First-principles data

ordered InAl1.5Ga0.5NAs2 (P1) / PBEsol / formation energy: -0.33 eV/atom
AlGeP (P3m1) / PBEsol+SOC (remark: doubtful: it includes the strain energy of another functional's geometry) / formation energy: -0.32 eV/atom
ordered TiGe0.5Si1.5 (Pmm2) / r2SCAN / formation energy: -0.30 eV/atom
In2AlCu3Y3 (Amm2) / AM05 (remark: doubtful: it includes the strain energy of another functional's geometry) / formation energy: -0.45 eV/atom
PdNi5C2 (C2) / BEEF-vdW (remark: doubtful: it includes the strain energy of another functional's geometry) / formation energy: 0.13 eV/atom
MnCo2Ga3 (P4/mmm) / PET-OMat-S (machine-learned potential) / formation energy: -0.22 eV/atom
Y2C3N6 (C2/m) / MACE-MPA-0 (machine-learned potential) / formation energy: -0.88 eV/atom
VBi2SbO8 (I-4) / optB88-vdW (remark: doubtful: it includes the strain energy of another functional's geometry) / formation energy: -1.85 eV/atom
Fe4Ni (R-3m) / MACE-MPA-0 (machine-learned potential) / formation energy: 0.08 eV/atom
Sc6Mg2O (Fm-3m) / PBEsol / formation energy: -0.69 eV/atom
GaAl3P3Bi (R3m) / LDA / formation energy: -0.30 eV/atom
Al3Cu2NiZr3 (P-62m) / PBEsol / formation energy: -0.55 eV/atom
RaSr2Cd6As6 (P-31m) / HSE06 / formation energy: -0.72 eV/atom
W2Se3Te (P2/m), sheet, 1 layer / r²SCAN+D3(BJ)-ATM / formation energy: -0.41 eV/atom
VHf2Se6 (R-3) / r²SCAN+rVV10 (remark: doubtful: it includes the strain energy of another functional's geometry) / formation energy: -1.28 eV/atom
Al8P5BiAs2 (Pm) / r2SCAN / formation energy: -0.58 eV/atom
SnCdYb (P-62m) / mBEEF (remark: doubtful: it includes the strain energy of another functional's geometry) / formation energy: -0.62 eV/atom
ordered Na0.5Li0.5Ag2Cl3 (Cmmm) / MS-PBEl / formation energy: -0.81 eV/atom
Ni2Co3Si10 (I4/mmm) / SevenNet-0 (machine-learned potential) / formation energy: -0.45 eV/atom
Au2AgCa3PSb2 (Amm2) / PET-OMat-S (machine-learned potential) / formation energy: -0.71 eV/atom
Cu2SrAsSb (P4/nmm) / r2SCAN / formation energy: -0.56 eV/atom
ordered ZrI0.5Cl0.5Br2 (Amm2) / HSE06+D3(BJ) (remark: doubtful: it includes the strain energy of another functional's geometry) / formation energy: -1.72 eV/atom
Co8LiZn3Ge4 (I4/mmm) / r2SCAN / formation energy: 0.03 eV/atom
GaIn2ScO6 (R3) / SevenNet-0 (machine-learned potential) / formation energy: -2.12 eV/atom
K2HOCl (P21/m) / PBEsol / formation energy: -1.62 eV/atom
Bi2Cu2O2SSe (P4mm) / SOGGA (remark: doubtful: it includes the strain energy of another functional's geometry) / formation energy: -0.74 eV/atom
Zn3YN3 (P63/mmc) / WC (remark: doubtful: it includes the strain energy of another functional's geometry) / formation energy: -0.55 eV/atom
Pd3Ti2 (Cmcm) / optPBE-vdW (remark: doubtful: it includes the strain energy of another functional's geometry) / formation energy: -0.58 eV/atom
PtMo (Pmma) / PBEsol / formation energy: -0.36 eV/atom
Sc2TiZn6 (P6/mmm) / r2SCAN / formation energy: -0.34 eV/atom
Ca7PbO4Po4 (I-42m) / PBEsol / formation energy: -1.98 eV/atom
La3Ru2Cu4 (C2/m) / r²SCAN+SOC (remark: doubtful: it includes the strain energy of another functional's geometry) / formation energy: -0.12 eV/atom